First-principles data

Sm2Ti2O5S2 [#139] / optB86b-vdW / formation energy -3.07 eV/atom
rhombohedral CsGeCl3 / revPBE (remark: it relaxed far from the starting structure) / formation energy -1.35 eV/atom